Calculated properties

[LDA] tetragonal ordered Mg0.8Cd0.2S (I-4m2, no. 119): orientationally averaged effective hole mass (harmonic average) = 0.725 m0